{"formula": "substrate-free ZrO2 film with a thickness of 6 cation layers, cut parallel to the (100) plane of the polar Pca21 crystal", "case": "polar axis c, 1×2 cell, bare, doped with 1 La for Zr and 1 interstitial H per 51 Å² cell, dopants in the outermost cation layer", "xc": "PBEsol on r²SCAN+rVV10 geometries", "remark": "the same calculation in r2SCAN+rVV10 missed its lab check; the doped film is only metastable", "segregation energy relative to the film center (negative if favorable) [eV per La]": -2.198}
{"formula": "slab model of the monoclinic Hf0.5Zr0.5O2 (-111) surface (P21/c, free-standing, 6 cation layers)", "case": "Hf and Zr in alternate planes, bare, doped with 1 La for Hf and 1 interstitial H per 44 Å² cell, dopants in the second cation layer", "xc": "PBEsol on r²SCAN+rVV10 geometries", "remark": "the same calculation in r2SCAN+rVV10 missed its lab check", "segregation energy relative to the film center (negative if favorable) [eV per La]": -0.016}
{"formula": "substrate-free HfO2 film with a thickness of 6 cation layers, cut parallel to the (001) plane of the polar Pca21 crystal", "case": "polar axis c, 1×2 cell, with 2 × (OH⁻ added on the positive face and H⁺ added on the negative face), doped with 1 La for Hf and 1 F for O per 52 Å² cell, dopants in the outermost cation layer at the polarization's positive face", "xc": "one-shot HSE06 on r²SCAN+rVV10 orbitals and geometries", "remark": "the same calculation in r2SCAN+rVV10 missed its lab check", "segregation energy relative to the film center (negative if favorable) [eV per La]": -1.473}